Formula; Case; Functional; Remark; Result
a-Ga-Zn-O (cation ratio Ga:Zn = 1:5); O atom (of those within 4 Å) whose 1s level changes most at an O vacancy (charge +2); LAK ΔSCF on r2SCAN geometries; "not checked against measurements; a learned potential made the glass; some sites include a lasting rearrangement of the glass"; 1σ width of the O 1s core-level shift (CLS) distribution for 8 sites 0.65 eV
a-InGaZnO4 cooled at a rate of 3 × 10¹² K/s; "hydroxyl's O at interstitial H (charge -1; with two electrons trapped on metals)"; LAK ΔSCF on r2SCAN geometries; "a learned potential made the glass; some sites may ionize in a larger cell; some sites aren't minima in HSE06; most sites include a lasting rearrangement of the glass; most sites are probably less stable than at charge +1"; 1σ width of the O 1s core-level shift (CLS) distribution for 28 sites 0.56 eV